When O interstitial defect in the vicinity of the orthorhombic Hf0.5Zr0.5O2(100)/a-SiO2 interface (0.4 Å into the orthorhombic Hf0.5Zr0.5O2 from interface 1, bonded to 1 Hf + 2 O at charge +2, bonded to 1 Hf + 1 Si + 1 Zr at charge -2) is calculated with HSE (remark: one site in one model; the defect moves or rebonds away from this site; its depth differs with its charge; this method missed its lab check), the E_t − E_V (+1/0, o-Hf0.5Zr0.5O2) is 1.40 eV, the thermodynamic (+1/0) charge-state transition level below the CB minimum of orthorhombic-phase Hf0.5Zr0.5O2 is 4.17 eV, the E_t − E_v (+1/0), a-SiO2 is 1.97 eV and the trap depth below the conduction band of amorphous SiO2, +1/0 transition is 5.50 eV.

We ran HSE on an O vacancy close to the o-Hf0.5Zr0.5O2(100)/a-Al2O3 heterointerface (distance from interface 1 into o-Hf0.5Zr0.5O2: 5.9 Å, site bonded to 1 hafnium and 2 zirconium atoms) (remark: one site in one model; a metastable level; this method missed its lab check) and found that its E_t − E_V (+1/0, o-Hf0.5Zr0.5O2) is 4.13 eV, its thermodynamic (+1/0) charge-state transition level below the CB minimum of orthorhombic-phase Hf0.5Zr0.5O2 is 1.43 eV, its E_t − E_v (+1/0), a-Al2O3 is 3.92 eV, its trap depth below the conduction band of amorphous Al2O3, +1/0 transition is 1.52 eV, its E_t − E_V (0/-1, o-Hf0.5Zr0.5O2) is 5.09 eV and its thermodynamic (0/-1) charge-state transition level below the CB minimum of orthorhombic-phase Hf0.5Zr0.5O2 is 0.48 eV.